DFT results

[r²SCAN] α-Al2O3 [R-3c], Ga_Al-Va_O, net spin moment: 0 μB for charge 0, 1 μB for charge -1 (remark: the carrier changes its orbital on the way; from an extrapolated curve; such barriers missed their lab check, and real ones can be far lower): classical capture barrier from the configuration-coordinate curves (electron capture at charge 0) = 0.08 eV
[r²SCAN] monoclinic HfO2, Sc_Hf-Cu_i, net spin moment: 1 μB for charge -1, 0 μB for charge -2 (remark: one charge is never the lowest (negative U); such barriers missed their lab check, and real ones can be far lower): classical capture barrier from the configuration-coordinate curves (electron capture at charge -1) = 0.03 eV, Marcus capture barrier (electron capture at charge -1) = 0.03 eV
[r²SCAN] diamond cubic Si [Fd-3m], C_Si-N_Si, net spin moment: 1 μB for charge 0, 0 μB for charge -1 (remark: from an extrapolated curve; such barriers missed their lab check, and real ones can be far lower): classical capture barrier from the configuration-coordinate curves (hole capture at charge -1) = 0.29 eV
[r²SCAN] ordered Hf0.5Zr0.5O2 [Pc], Si_Hf, total magnetization (μB): 0 for q = 0, 1 for q = -1, metastable minimum for q = 0 (remark: from an extrapolated curve; such barriers missed their lab check, and real ones can be far lower): classical capture barrier from the configuration-coordinate curves (electron capture at charge 0) = 0.28 eV, Marcus capture barrier (electron capture at charge 0) = 0.23 eV
[DD-r²SCAN] beta-Si3N4, Ti_Si-Va_N, 3-coordinate N site, mean N–Si bond length 1.73 Å, spin-only moments 0 μB (charge -1) and 1 μB (charge -2), charge -2 in a higher-lying local minimum (remark: such barriers missed their lab check, and real ones can be far lower): classical capture barrier from the configuration-coordinate curves (electron capture at charge -1) = 1.05 eV, Marcus capture barrier (electron capture at charge -1) = 1.04 eV
[r²SCAN] InGaZnO4 [P2/m], Sn_Ga-Va_Ga, cation-ordered cell, M = 1 μB at charge -1, M = 0 μB at charge -2 (remark: one charge is never the lowest (negative U); such barriers missed their lab check, and real ones can be far lower): classical capture barrier from the configuration-coordinate curves (electron capture at charge -1) = 0.21 eV, Marcus capture barrier (electron capture at charge -1) = 0.24 eV, Marcus capture barrier (hole capture at charge -2) = 0.05 eV
[r²SCAN] monoclinic ZrO2 [P21/c], Mg on Zr's site, net spin 1 μB at charge -1 and 0 μB at charge -2 (remark: one charge is never the lowest (negative U); such barriers missed their lab check, and real ones can be far lower): classical capture barrier from the configuration-coordinate curves (electron capture at charge -1) = 1.47 eV
[DD-r²SCAN] 4H-SiC, substitutional vanadium impurity at the Si site next to a vacant C site, C(h) and Si(h) sites, total moment 0 μB at q = -1 and 1 μB at q = -2, metastable geometry at q = -2 (remark: from an extrapolated curve; such barriers missed their lab check, and real ones can be far lower): classical capture barrier from the configuration-coordinate curves (electron capture at charge -1) = 0.12 eV
[HSE06] rutile SnO2 [P42/mnm], C on O's site, net spin 0 μB at charge +6 and 1 μB at charge +5 (remark: it has rearranged away from the named sites; the same atoms are lower as another defect; one charge is never the lowest (negative U); an unsure charge correction; such barriers missed their lab check, and real ones can be far lower): classical capture barrier from the configuration-coordinate curves (hole capture at charge +5) = 0.05 eV
[r²SCAN] beta-Ga2O3, Hf_Ga-Va_Ga, Ga sites with 4 O ligands, mean bond length 1.84 Å, and 4 O ligands, mean bond length 1.84 Å, net spin moment 2 μB when the charge is 0 and 1 μB when it is -1 (remark: it has rearranged away from the named sites; one charge is never the lowest (negative U); the host also self-traps holes; from an extrapolated curve; such barriers missed their lab check, and real ones can be far lower): classical capture barrier from the configuration-coordinate curves (hole capture at charge -1) = 0.00 eV, Marcus capture barrier (hole capture at charge -1) = 0.00 eV
[DD-r²SCAN] anatase (TiO2), Fe_Ti, net spin moment: 3 μB for charge +1, 4 μB for charge 0 (remark: the same atoms are lower as another defect; the host also self-traps holes; from an extrapolated curve; such barriers missed their lab check, and real ones can be far lower): classical capture barrier from the configuration-coordinate curves (hole capture at charge 0) = 0.01 eV
[DD-r²SCAN] zinc-blende CdTe [F-43m], Re_Cd, total magnetization (μB): 0 for q = +1, 1 for q = 0, metastable minimum for q = 0 (remark: a lower electronic state was found; from an extrapolated curve; such barriers missed their lab check, and real ones can be far lower): classical capture barrier from the configuration-coordinate curves (electron capture at charge +1) = 0.04 eV
[r²SCAN] 2H-AlN, Na_Al, net spin moment: 2 μB for charge +2, 3 μB for charge +1 (remark: the spin is unsure; may be a broken-symmetry spin state; one charge would lose its carrier to a band; such barriers missed their lab check, and real ones can be far lower): classical capture barrier from the configuration-coordinate curves (hole capture at charge +1) = 0.49 eV, Marcus capture barrier (hole capture at charge +1) = 0.50 eV
[HSE06] wurtzite GaN, Ca_Ga-Mn_Ga, net spin moment: 3 μB for charge 0, 4 μB for charge -1 (remark: from an extrapolated curve; such barriers missed their lab check, and real ones can be far lower): classical capture barrier from the configuration-coordinate curves (hole capture at charge -1) = 0.26 eV
[r²SCAN] wurtzite ZnO, Te_O, net spin moment: 1 μB for charge +1, 0 μB for charge 0 (remark: such barriers missed their lab check, and real ones can be far lower): classical capture barrier from the configuration-coordinate curves (electron capture at charge +1) = 0.15 eV, classical capture barrier from the configuration-coordinate curves (hole capture at charge 0) = 0.04 eV